Calculated properties

At the PET-MAD-S 1.6 (machine-learned potential) level, MoNb2W3 (P4/mmm) shows a stiffness matrix element C44 of 69.06 GPa, a polycrystalline Poisson's ratio ν (Hill average) of 0.324, a polycrystalline P-wave velocity of 4.439 km/s, a transverse wave speed cT in a polycrystalline solid of 2.267 km/s and a Debye temperature from elastic wave velocities of 296.4 K.
At the LDA level, Bi2Sb2S3Te3 (R-3m) shows a stiffness matrix element C44 of 34.27 GPa and a polycrystalline Poisson's ratio ν (Hill average) of 0.258.
At the PET-OMAD-S (machine-learned potential) level, CuMg2GaS4 (I-4) shows a stiffness matrix element C44 of 35.34 GPa, a polycrystalline Poisson's ratio ν (Hill average) of 0.342, a polycrystalline P-wave velocity of 5.638 km/s, a transverse wave speed cT in a polycrystalline solid of 2.766 km/s and a Debye temperature from elastic wave velocities of 339.0 K.
According to PET-OMat-S (machine-learned potential), NbPd2P2 (P-3m1) has a stiffness matrix element C44 of 64.50 GPa, a polycrystalline Poisson's ratio ν (Hill average) of 0.349, a polycrystalline P-wave velocity of 5.472 km/s, a transverse wave speed cT in a polycrystalline solid of 2.637 km/s and a Debye temperature from elastic wave velocities of 350.4 K.
At the SevenNet-l3i5 (machine-learned potential) level, Ta4Mo3 (P6/mmm) shows a stiffness matrix element C44 of 36.88 GPa, a polycrystalline Poisson's ratio ν (Hill average) of 0.411, a polycrystalline P-wave velocity of 4.603 km/s, a transverse wave speed cT in a polycrystalline solid of 1.786 km/s and a Debye temperature from elastic wave velocities of 231.6 K.
At the PET-OMAD-S (machine-learned potential) level, chalcopyrite BeSiP2 shows a stiffness matrix element C44 of 78.41 GPa, a maximum zone-centre vibrational frequency of the computational cell of 601.4 cm^-1, a polycrystalline Poisson's ratio ν (Hill average) of 0.227, a polycrystalline P-wave velocity of 8.421 km/s, a transverse wave speed cT in a polycrystalline solid of 5.006 km/s and a Debye temperature from elastic wave velocities of 648.3 K.
At the SevenNet-0 (machine-learned potential) level, LaSb2O4I (P4/mmm) shows a stiffness matrix element C44 of 5.45 GPa and a polycrystalline Poisson's ratio ν (Hill average) of 0.335.
At the MACE-MPA-0 (machine-learned potential) level, BaLa2Ir (R3m) shows a stiffness matrix element C44 of 7.67 GPa, a polycrystalline Poisson's ratio ν (Hill average) of 0.289, a polycrystalline P-wave velocity of 2.434 km/s, a transverse wave speed cT in a polycrystalline solid of 1.325 km/s and a Debye temperature from elastic wave velocities of 127.8 K.
According to PBEsol, VZn3 (Pm-3m) has a stiffness matrix element C44 of 100.6 GPa, a polycrystalline Poisson's ratio ν (Hill average) of 0.267, a polycrystalline P-wave velocity of 5.564 km/s, a transverse wave speed cT in a polycrystalline solid of 3.139 km/s and a Debye temperature from elastic wave velocities of 439.5 K.
At the PET-MAD-S 1.6 (machine-learned potential) level, Ta5W4 (P-3m1) shows a stiffness matrix element C44 of 52.80 GPa, a polycrystalline Poisson's ratio ν (Hill average) of 0.352, a polycrystalline P-wave velocity of 3.799 km/s, a transverse wave speed cT in a polycrystalline solid of 1.813 km/s and a Debye temperature from elastic wave velocities of 236.2 K.
According to MACE-MPA-0 (machine-learned potential), SrFePtP2 (I-4m2) has a stiffness matrix element C44 of 18.12 GPa, a polycrystalline Poisson's ratio ν (Hill average) of 0.316, a polycrystalline P-wave velocity of 3.852 km/s, a transverse wave speed cT in a polycrystalline solid of 1.997 km/s and a Debye temperature from elastic wave velocities of 252.2 K.
According to PBEsol, Ba2HfS2Te2 (I4/mmm) has a stiffness matrix element C44 of 14.49 GPa, a polycrystalline Poisson's ratio ν (Hill average) of 0.277, a polycrystalline P-wave velocity of 3.769 km/s, a transverse wave speed cT in a polycrystalline solid of 2.093 km/s and a Debye temperature from elastic wave velocities of 223.2 K.
At the PET-OMAD-S (machine-learned potential) level, Zr4GaGeC2 (P-6m2) shows a stiffness matrix element C44 of 92.54 GPa, a polycrystalline Poisson's ratio ν (Hill average) of 0.234, a polycrystalline P-wave velocity of 5.997 km/s, a transverse wave speed cT in a polycrystalline solid of 3.534 km/s and a Debye temperature from elastic wave velocities of 459.4 K.
According to PET-OMat-S (machine-learned potential), CuZnGa (P-62m) has a stiffness matrix element C44 of 12.62 GPa and a polycrystalline Poisson's ratio ν (Hill average) of 0.378.
At the PET-OMat-S (machine-learned potential) level, Cd4HgSeTe4 (R3m) shows a stiffness matrix element C44 of 12.04 GPa, a polycrystalline Poisson's ratio ν (Hill average) of 0.328, a polycrystalline P-wave velocity of 3.030 km/s, a transverse wave speed cT in a polycrystalline solid of 1.532 km/s and a Debye temperature from elastic wave velocities of 156.2 K.
At the HSE12s level, ScAlIn (F-43m) shows a stiffness matrix element C44 of 38.75 GPa, a polycrystalline Poisson's ratio ν (Hill average) of 0.257, a polycrystalline P-wave velocity of 5.023 km/s, a transverse wave speed cT in a polycrystalline solid of 2.874 km/s and a Debye temperature from elastic wave velocities of 334.4 K.